Crystal  Case  Theory  Remark  Stable charge with the Fermi level at the VBM of 4H-SiC [e]  Stable charge with the Fermi level at the CBM of 4H-SiC [e]
polar-face SiO2/4H-SiC structure with one Si atom near the interface replaced by Hf  2.5 Å into the amorphous SiO2 from interface 2, the C face, (000-1), of 4H-SiC against SiO2, at a site bonded to 1 C + 3 O  TASK  one site in one model; shallow levels aren't counted; includes a wider rearrangement of the stack; its rebonding leaves an atom further out short of a bond  1  -2